Computed values

When the magnesium cadmium tin arsenide Mg₅CdSn₆As₁₂ [I4̄] is calculated with the study of doping limits (r2SCAN, against HSE06's band edges), the p-type doping limit above the valence-band top is 0.39 eV and the n-type doping limit below the conduction-band bottom is -0.63 eV.
We ran r2SCAN on the calcium zinc silicide CaZnSi [P6₃/mmc] and found that its density is 3.51 g/cm³, its energy above competing phases is -53 meV/atom, its cohesive energy is 3.27 eV/atom and its states at Fermi level is 0.14 per eV per atom.
We ran HSE06 on NdSmAl2O6 [R32] (remark: 4f levels left out) and found that its calculated least direct gap is 6.01 eV.
We ran r2SCAN on LS2 [Pbcm] and found that its net moment is 0.0 μB per atom.